r²SCAN+rVV10 on r²SCAN geometries run on fluorinated monoclinic HfO2(-111), with 18.3 F per nm², then modified (O replaced by 2 F: 2.3 per nm²), recoil ejection of HfF4 from the surface, outward kick normal to the surface on all of HfF4 including shared ligands, 3 Hf-F and 2 F-Hf bonds to the surface, Hf 1.52 Å below the highest atom, A = 1.31 nm², T = 0 K (remark: not checked against measurements) finished: unrelaxed removal energy of neutral HfF4 (all atoms fixed) = 10.98 eV